Calculated properties

La3AgSiS7 in P63, electrons by HSE06 + spin-orbit coupling => Seebeck coefficient S at T = 300 K and doping concentration 1e+21 cm⁻³ -16 μV/K
CaLa2O4 in Pnma, electron transport by r²SCAN + spin-orbit coupling => Seebeck coefficient S at T = 300 K and doping concentration 1e+21 cm⁻³ -38 μV/K